Simulation summary

With LDA, we obtain for GaSb(110) (film 17.3 angstroms in thickness) an E_surf of 0.7 J/m2.
As measured, Si3N4 (phase not stated) has a mean surface energy of 1.8 J/m² (clean powder surface). Calculations on β-Si3N4(0001) (film 5.9 angstroms in thickness) with revPBE (remark: doubtful: it includes the strain energy of another functional's geometry) yield an E_surf of 2.4 J/m2.